Compound & Space group & Case & Method & Remark & Result \\
\hline
Zr2SSe2Te & Cm & -1.5% uniaxial strain along [010] & r²SCAN+D3(BJ) & - & min. optical phonon freq. at Γ (imag. as negative) 65.03 cm⁻¹ \\
ZrZn2Ga & I4/mmm & - & GGA-PBEsol & - & E_f -0.25 eV per atom \\
BeZn3S4 & P-43m & - & GGA-PBEsol & - & electron band mass 0.23 m_e \\
Mg3HgS3Se & Cm & - & r²SCAN+SOC & - & mean atomic volume 24.3 Å3/atom \\
SnPb7Si4 & P1 & - & WC & doubtful: it includes the strain energy of another functional's geometry & E_f 0.25 eV per atom \\
Pb2SSe2Te & P3m1 & - & PBEsol+SOC & - & density of states within about 0.2 eV of the Fermi energy 0.211 states/eV per atom \\
Fe4Ga3 & I4/mmm & - & PET-OMat-S (machine-learned potential) & without LO-TO splitting & maximum zone-center phonon frequency (no LO-TO splitting) 258 cm⁻¹ \\
RbCoSe2 & I-4m2 & - & GGA-PBEsol & doubtful & average Fermi velocity 3.062 10⁵ m/s \\
BaSr3CaO5 & Cm & - & r²SCAN+D3(BJ) & doubtful: it includes the strain energy of another functional's geometry & E_mix (ref. BaSr4O5 and BaCa4O5, both C2/m) 11.85 meV per atom \\
PbHg2ZnTe3S & Pmm2 & - & PET-MAD-S 1.6+D3(BJ) (machine-learned potential) & - & E_f -0.32 eV per atom \\
CdSnO3 & P21/m & uniaxial [010] strain of -2.25% & r²SCAN+D3(BJ) & - & mean atomic volume 14.7 Å3/atom \\
B2 VRu & - & (110) in-plane biaxial strain of +1% & r²SCAN & - & D_calc 9.387 g cm⁻³; nearest-neighbor distance averaged over all atoms 2.577 Å; minimum first-shell coordination distance d_min of V 2.577 Å; distance from V to its farthest first-shell neighbor 2.612 Å; ε⊥ (normal to the (110) plane) -1.009 % \\